[r2SCAN with semicore states] amorphous Ga-Zn-O with Ga:Zn = 5:1, Ga atom (bonded to 5 O at 1.85 to 2.13 Å), melt-quench model no. 1, without defects (remark: such values missed their lab check; a learned potential made the glass): ⁷¹Ga quadrupole coupling C_Q (eQV_zz/h) = 13.3 MHz
[r2SCAN+rVV10] MgO(111) (fluorinated, initial bridging F: 13.1 nm⁻², O replaced: 1.1 nm⁻², 2 F added per O removed), surface area of 0.92 nm² per cell (remark: a rebuilt layer, which a real surface needn't reach; from a provisional projection): mean back-bond ICOHP before the modification step for surface magnesium that takes up 1 added F (only bonds to fluorine and oxygen that remain intact) = -1.36 eV, average ICOHP of intact back bonds to F and O after modification, for surface Mg bonded to 1 added F = -1.42 eV
[rev-vdW-DF2//r2SCAN+rVV10] amorphous WO3 with 4.1 OH per nm² (a model of tungsten's native oxide), carrying the product of O-H* + Ru(EtCp)2 → O-Ru(EtCp)* + EtCpH, reaction Ru(EtCp)* + H2 → RuH* + EtCpH, A = 1.46 nm² per cell (remark: not checked against measurements; a structure isn't fully relaxed; one patch of a glass that a learned potential made; the reference surface relaxed to a lower form): energy of the adsorbed products relative to the separated reactants = 1.34 eV, energy cost of desorbing the volatile by-product = 1.31 eV
[rev-vdW-DF2 on r2SCAN+rVV10 geometries] Si28B6P4O75 model of BPSG with three B and two P for every 14 Si, reaction P-O + NH3 → P-NH2 + H-O of one molecule with one P-O bond, at a 1.58 Å scissile bond chosen as representative, where the attacked phosphorus has 4 O ligands and the leaving oxygen binds 1 B and 1 P at 140° to the bond (remark: barely checked against measurements; the glass is a bond-switching model; other bonds change too; probably about 0.2 eV too low, to judge by coupled cluster on molecules): saddle-point energy (isolated molecule + pristine glass taken as zero) = 1.57 eV
[PBE0-D3(BJ) on r2SCAN+rVV10 geometries] amorphous Al2SiO5, reaction Si-O + H2O → Si-OH + H-O of one molecule with one Si-O bond, at one 1.61 Å bond picked for a low product, with the attacked Si bonded to 4 O, and the leaving O to 1 Si and 1 Al at an angle of 113° to the bond (remark: the same calculation in r2SCAN+rVV10 missed its lab check on reaction energies; a learned potential made the glass; other bonds change too; the search is unsure in glasses with a metal): reaction energy ΔE referenced to the isolated molecule and the bare glass, negative if favorable = -1.03 eV
[B2GP-PLYP-D3(BJ)//ωB97X-D3(BJ)] gas-phase electron-impact dissociative ionization e + SnF3(OH) → SnF3⁺ + OH + 2e (remark: not checked against measurements): thermochemical threshold at 0 K = 13.78 eV
[r2SCAN + T-matrix and Boltzmann transport] 4H-silicon carbide (space group P63mc), O on the C site, 4H stacking, hexagonal C position, uncharged defect, O relaxed off-centre, N_def = 1·10²⁰ cm⁻³, orientation-averaged (remark: this method missed its lab check; rough, as a distortion around the defect is nearly unstable): lattice thermal conductivity at 300 K with a boundary scattering length of 20 nm = 24.4 W/mK, lattice thermal conductivity at 300 K with a boundary scattering length of 100 nm = 49.1 W/mK, lattice thermal conductivity at 300 K with a boundary scattering length of 1000 nm = 72.9 W/mK
[optB88-vdW//rev-vdW-DF2] CCHCHCCHCHC* + O* → CCHCHCCHCC* + OH* step on the (211) surface of Rh (remark: not checked against measurements): reaction energy for separately adsorbed reactants and products = 0.63 eV
[transition-state theory on ωB97M-V//r2SCAN+rVV10] amorphous Al2O3 with 7.2 OH/nm², reaction O-H* + SiMe2(C2H4CF3)(NMe2) → O-SiMe2(C2H4CF3)* + HNMe2 (SiMe2(C2H4CF3)(NMe2) = (dimethylamino)dimethyl(3,3,3-trifluoropropyl)silane), lateral cell area 1.11 nm², under 10 Pa of gas (remark: r2SCAN+rVV10 missed its lab check on sticking probabilities; a higher saddle may lie on the way; one patch of a glass that a learned potential made; the saddle covers only part of the step; the slab has a lower form): log10 of the net rate per site in s⁻¹ at 150 °C, ignoring competing reactions = 0.7, log10 of the net rate per site in s⁻¹ at 250 °C, ignoring competing reactions = -0.1, log10 of the net rate per site in s⁻¹ at 350 °C, ignoring competing reactions = -0.9, log10 of the net rate per site in s⁻¹ at 450 °C, ignoring competing reactions = -1.6
[PBEsol ΔSCF on r2SCAN+rVV10 geometries] pristine ruthenium (0001) substrate, surface Ru atom (bonded to 9 Ru, and to Al and C of the adsorbate; 0.1 Å above the adsorbate-free surface's top heavy atom; one of 3 alike) beside intact adsorbed AlMe3, θ = 0.99 nm⁻² (remark: its lab check passed, but had no case like this; at best metastable, as a reacted form is lower): Ru 3d5/2 core-level binding energy relative to E_F (calibrated against one experimental peak) = 279.72 eV, Ru 3d5/2 chemical shift referenced to the substrate's own Ru 3d5/2 line = -0.27 eV
[unimolecular rate theory on r2SCAN-D4//PBE0-D3(BJ)] gaseous CHCCHCHCHO, 10 Pa in N2 diluent (100 Pa) (remark: the same calculation in ωB97M-V missed its lab check on main-group rates; faster routes may be missing): log10 of the upper limit to the total single-step unimolecular decomposition rate in s⁻¹ at 100 °C = -27.4, log10 of the upper limit to the total single-step unimolecular decomposition rate in s⁻¹ at 200 °C = -18.0, log10 of the upper limit to the total single-step unimolecular decomposition rate in s⁻¹ at 300 °C = -11.8, log10 of the upper limit to the total single-step unimolecular decomposition rate in s⁻¹ at 400 °C = -7.5, T at which k_uni,max = 0.01 s⁻¹ (upper bound, all one-step unimolecular decomposition channels) = 590 °C
[scalar-relativistic PBE0] pair of neutral Li and Na atoms in vacuum, lowest-energy state found, with respect to the isolated atoms (remark: not checked against measurements): pair potential V(r) at r = 1.2 Å = 5.720 eV, pair potential V(r) at r = 1.3 Å = 4.177 eV, pair potential V(r) at r = 1.4 Å = 3.120 eV, pair potential V(r) at r = 1.5 Å = 2.348 eV, pair potential V(r) at r = 1.6 Å = 1.747 eV, pair potential V(r) at r = 1.8 Å = 0.851 eV
[TASK] interstitial hydrogen near the interface between amorphous HfO2 and the underlying amorphous InGa3Zn2O8, 6.3 Å deep in the amorphous InGa3Zn2O8 measured from interface #1, number of bonds: 1 to O for charge +1 e, 1 to Ga and 1 to Zn for charge -1 e (remark: one site in one model; shallow levels aren't counted; includes a wider rearrangement of the stack): stable charge state across the a-InGa3Zn2O8 band gap = 1 e
[B3LYP-D4/C-PCM] the first intermediate in the aqueous cleavage of the B-O bond of BF2-OSi(OH)3 (a cluster model of borosilicate glass) by H3PO4, 3 further explicit waters, etchant at 1 mol/L, associative path; at this point: adduct: B-O bond distance (bond to the leaving group) = 1.431 Å
[r2SCAN+rVV10] fluorinated rutile SnO2(110), with 4.7 terminal F and 4.7 bridging F per nm², etch step *SnF + *O + HF(g) + HF(g) → *SnF-F + *O-H + HF(g) (HF splitting its H-F bond over SnF and O, with a second HF as the proton's relay), simulation cell of 1.29 nm² (remark: not checked against measurements; other bonds change too; sensitive to the slab's thickness; the product isn't quite the equation's): relative energy of the separated products (separated reactants = 0) = 0.95 eV, ΔE (separated reactants → adsorbed products) = 0.26 eV, energy required to desorb the volatile reaction product = 0.69 eV
[r2SCAN ΔSCF on r2SCAN+rVV10 geometries] amorphous InGaZnO4 with 6.9 OH groups/nm², surface Ga atom (bonded to 4 O, and to C of the adsorbate; 0.9 Å below the adsorbate-free surface's top heavy atom) beside intact adsorbed InCp, θ = 0.86 nm⁻² (remark: its lab check passed, but had no case like this; one small patch, and a learned potential made the glass; the surface is metastable, as it has a lower form; partly dissociated, with a bond stretched by over 18%): Ga 2p3/2 chemical shift referenced to the substrate's own Ga 2p3/2 line = 0.08 eV, initial-state term of ΔE_B(Ga 2p3/2) relative to the substrate line = 0.08 eV, final-state contribution to the Ga 2p3/2 core-level shift relative to the substrate peak = 0.00 eV